Calculated properties

Within r²SCAN, BeNd₂RaO₅ (I4/mcm) is found to have a shear modulus of elasticity of 81 GPa and a tensile modulus of 205 GPa.

CoScTe (F-43m) (compare: mixture) was studied in RPBE against the same mixture relaxed again, where its RPBE reaction energy for formation from the competing phases equals 81 meV/atom.

Within r²SCAN, the (201̄) surface plane of osmium digermanide (C2/m) is found to have a work function Φ of 4.90 eV.

VThO₄Cl (C2/m) was studied in DD-r2SCANH with spin-orbit coupling, where its calculated band gap equals 5.01 eV.

Within r²SCAN, the (0001) surface plane of ZnCdSrSb₂ (P3m1) is found to have a surface energy per unit area of 0.34 J/m².

CoFe₂As₂P₄ (P1̄) was studied in HSE06, where its calculated minimum vertical gap between the valence and conduction bands equals 1.56 eV.

Th3PoO8 (Pm-3m) was studied in HSE06, where its calculated band gap equals 3.56 eV.

Within r²SCAN, OsNiZr₂Sb₂ (P4̄m2) is found to have a shear modulus of elasticity of 76 GPa and a tensile modulus of 194 GPa.

Experimentally, Si3N4 (P63/m) has a shear modulus of 123 GPa (β) and a Young's modulus of 320 GPa (ceramic, 298 K, hot-pressed, density 3.12 g/cm3). beta-Si3N4 (P63/m) was studied in r²SCAN, where its shear modulus of elasticity equals 131 GPa and its tensile modulus equals 336 GPa.

The (001) surface plane of Bi₆PbO₁₂ (P1̄) was studied in r²SCAN, where its surface energy per unit area equals 0.26 J/m².

Within r2SCAN+U, NaCa₂Ni₂V₂O₁₂As (P2₁/c) is found to have a mean atomic volume of 12.4 Å³ per atom.

Within r²SCAN, Hf₂Sc₄Si₆O₁₉N₂ (C2/m) is found to have a mean atomic volume of 11.7 Å³ per atom.

SbF₂ (P3̄) (start: HSE06) was studied in G₀W₀@HSE06 with spin-orbit coupling, where its energy margin of the class assignment at the G0W0 level equals 0.44 eV.

Mo₃ZnTe₄ (P1) was studied in r2SCANh, where its calculated minimum vertical gap between the valence and conduction bands equals 1.17 eV, its calculated band gap in the presence of spin-orbit coupling equals 0.92 eV, its density equals 7.39 g/cm^3 and its energy above the convex hull of competing phases equals 75 meV/atom.

Within r2SCAN+rVV10, AlGeTe (R3̄m) is found to have a shear modulus of elasticity of 21 GPa and a tensile modulus of 52 GPa.

Within r2SCAN+rVV10, SOF2 (Cm) is found to have a mean atomic volume of 15.9 Å³ per atom.

TaO2Br (Im-3) was studied in r²SCAN, where its ΔHf equals -2.46 eV/atom.

Within Boltzmann equation in PET-OMat, on a structure that the potential relaxed and DFT didn't, VCrKO₃F₃ (P2₁2₁2₁) (temperature: 300) is found to have a fractional contribution of the wave-like channel to κph at T = 300 K from the BTE using a machine-learning potential (MLP) of 35.47 %, a fraction of the scattering of heat-carrying phonons arising from four-phonon (4ph) processes at 300 K in a Boltzmann transport calculation with a machine learning interatomic potential (MLIP) of 9.7 %, a Λ50 at 300 K (phonon BTE, MLIP) of 2.6 nm, an a-axis lattice thermal conductivity at 300 K (BTE, machine-learned potential) of 1.37 W/m·K, a bb component of the lattice thermal conductivity tensor at 300 K (BTE with MLIP force constants) of 1.71 W/m·K and a c-axis lattice thermal conductivity at 300 K from the Boltzmann transport equation with a machine-learned potential of 1.03 W/m·K.

Zn(C2H3O2)2·2H2O (C2/c) (gap: G0W0) was studied in G₀W₀@r2SCAN, where its calculated minimum direct G0W0 band gap without excitonic effects equals 8.76 eV.

Within r2SCAN+rVV10, NF3 (F23) is found to have a ΔHf of -0.54 eV/atom.

Within r²SCAN, the (101̄0) surface plane of Tc₃Ge (P6₃/mmc) is found to have a work function Φ of 4.59 eV.

Within r²SCAN, SnKS₂ (P6₃/mmc) (wavelength: 633, thickness: 10) is found to have a lowest principal plasma energy of 1.24 eV, a ratio of the second-largest to the largest principal plasma energy of 1, an energy width ΔE of the transparent range above the lowest plasmon resonance of 0.94 eV, a reflectance R at λ = 633 nm of 19 %, a −ε1/ε2 at 633 nm of 0.00 and a L* colour parameter of 56.

Within PBEsol, Li2ZnGeO4 (Pmn21) is found to have a mean atomic volume of 10.7 Å³ per atom.

Within r²SCAN, ZnAl4ON4 (P63mc) is found to have a mean atomic volume of 10.6 Å³ per atom.